First-principles data

Task: estimate the PET-OMAD-S (machine-learned potential) result for InAlS2 (space group Ima2) (remark: doubtful: it includes the strain energy of another functional's geometry).
Answer: total energy with respect to the I4/mcm structure 66.07 meV per atom